First-principles data

GGA-PBEsol predicts that Ce1 Cu2 La3 O8 in Amm2, orthorhombic (at 6 GPa) has an average volume per atom of 13 Å^3/atom.
GGA-PBEsol predicts that Fe5Pt4Mn in P4/mmm has an average volume per atom of 13 Å^3/atom.